First-principles data

At the DFT (LDA) level, cadmium fluoride (P42/mnm, #136) (remark: doubtful: it includes the strain energy of another functional's geometry) shows a relative total energy (P6222 phase taken as zero) of -329.3 meV per atom.